Computed values

Task: estimate the r2SCAN meta-GGA result for an Al interstitial (Alᵢ) in AlN (charge +1, Cs symmetry, local vibrational mode: the only one, mostly of atoms other than the defect's Al) (remark: may lie within the host's longitudinal optical band).
Answer: harmonic wavenumber 913 cm-1 and harmonic wavenumber (72-site cell) 903 cm-1